compound; symmetry; case; theory; result
In2SiGeO7; P21; -; DFT-r2SCAN; formation energy from the elements -2.2 eV per atom
N1 Nb2 Ti1; #129; keeping the HfNb₂N lattice; DFT-r2SCAN; "mean nearest-neighbour distance 2.236 Å; ⟨dNN⟩ (Ti site, 5-fold coordination) 2.255 Å"
I6 La1 Rb1 Tl2; #146; -; SCAN; hole effective mass (harmonic mean over directions) 1.153 m_0
C1 N4 Nb4 W1; #187; -; DFT-HSE06; electronic density of states near the Fermi level (within about 0.2 eV) 0.195 states/eV per atom
Ge5 Pb1 Sn2; #160; -; DFT-PBEsol; "C33 100.7 GPa; C44 23.82 GPa; Poisson's ratio (Voigt–Reuss–Hill average) 0.279; vL (polycrystal) 3.757 km/s; S-wave velocity of the polycrystalline material 2.080 km/s; elastic Debye temperature θD 227.3 K"
C1 V2 Zn2; #166; -; DFT-HSE06; "C33 209.0 GPa; C44 19.16 GPa; Poisson's ratio (Voigt–Reuss–Hill average) 0.369; vL (polycrystal) 5.171 km/s; S-wave velocity of the polycrystalline material 2.354 km/s; elastic Debye temperature θD 340.7 K"
Rh2Co3Ni; C2/m; +2% uniaxial strain along [001], other dimensions held; DFT-r2SCAN; net magnetic moment μ 1.4 μB per atom
zinc hexafluorozirconate; #148; [0001] axis strained uniaxially by +0.8%; DFT-r2SCAN; volume 16 Å^3/atom
SrLaSi4; I-4m2; -; rMS-RPBEl; volume 22 Å^3/atom
Cl1 Se1 Tl3; #12; -; rVV10; compression modulus 22 GPa
pyrite-type silicon diphosphide; -; -; DFT-r2SCAN; resistivity ρ at 300 K 22 micro-ohm cm
LiTe2S; Cm; -; rVV10; "electronic density of states near the Fermi level (within about 0.2 eV) 0.363 states/eV per atom; average vF 3.870 10⁵ m/s"